Calculated properties

When lead telluride (100) covered by silver(100) is calculated with r2SCAN+rVV10, the shortest nearest-neighbour distance across the interface is 2.87 Å and the interfacial dipole is 0.336 eV.